{"compound": "Sr3Zn2Sn4", "system": "(110) film, ca. 9 Å thick, in the ordered crystal's own setting, outermost Sn sites occupied by Si", "method": "DFT-PBEsol", "mean nearest-neighbour (NN) spacing [Å]": 2.801, "thickness between the outermost atoms [Å]": 7.290, "first-neighbor distance from a substitutional site to the film's host atoms [Å]": 2.433}